DFT results

Task: estimate the r2SCAN+rVV10 result for a-Al0.5Sr0.32Ti0.18O1.43 (remark: a learned potential made the glass; this method failed its lab check; its conductivities tend to be low).
Answer: Allen–Feldman thermal conductivity κ_AF at T = 100 K 0.428 W/(m·K), Allen–Feldman thermal conductivity κ_AF at T = 150 K 0.586 W/(m·K), Allen–Feldman thermal conductivity κ_AF at T = 200 K 0.696 W/(m·K), Allen–Feldman thermal conductivity κ_AF at T = 250 K 0.774 W/(m·K), Allen–Feldman thermal conductivity κ_AF at T = 400 K 0.905 W/(m·K) and Allen–Feldman thermal conductivity κ_AF at T = 500 K 0.948 W/(m·K)

Q: What does HSE06 hybrid DFT give for S substituting for Zr in a-O0.6667Zr0.3333 (remark: this method missed its lab check; a learned potential made the glass; often inside a band)?
A: The std. dev. over sites, vertical level vs. VBM, +1 → +2 is 0.23 eV.

Task: estimate the r2SCAN+rVV10 result for amorphous In70Si30 oxide (remark: a learned potential made the glass).
Answer: ρ 5.508 g/cm3, Young's modulus E 92.791 GPa, mean number of nearest neighbours around a cation 5.112, bond length averaged over all bonds 2.031 Å and energy of formation -2.172 eV per atom

Q: What does r2SCAN meta-GGA give for amorphous Mo72Ti16Nb12 (remark: a learned potential made the glass; some cells are partly ordered)?
A: The Kubo-Greenwood resistivity at 300 K is 111 uOhm cm.

Q: What does r2SCAN+rVV10 give for a-Si–C–H (36 at.% Si, 29 at.% C and 35 at.% H, 2.078 g/cm3) (remark: a learned potential made the glass; this method failed its lab check; its conductivities tend to be low)?
A: The κ_AF(300 K) is 0.747 W/(m·K) and the thermal diffusivity κ/(ρc) at 300 K is 0.411 mm²/s.

Task: estimate the r2SCAN+rVV10 result for a-HfLaSrOxNy (Hf:La:Sr = 59:32:9, O:N = 70:30) (remark: a learned potential made the glass).
Answer: high-frequency relative permittivity (ε_∞) 4.92 and ε_static 22.5

Task: estimate the r2SCAN meta-GGA result for Ni substituting for La in a-O0.6La0.4 (site-to-site average) (remark: the same calculation in HSE06 failed its lab check; a learned potential made the glass).
Answer: (+1/0) defect level above the top of the valence band 0.37 eV, (0/-1) defect level above the top of the valence band 1.21 eV, (-1/-2) defect level above the top of the valence band 2.58 eV and (+1/-1) defect level above the top of the valence band 0.79 eV

Task: estimate the r2SCAN with HSE06's shift result for a-HfZrOxNy (Hf:Zr = 91:9, O:N = 54:46) (remark: a learned potential made the glass).
Answer: calculated E_g (Tauc) 3.277 eV and index of refraction at 633 nm 2.459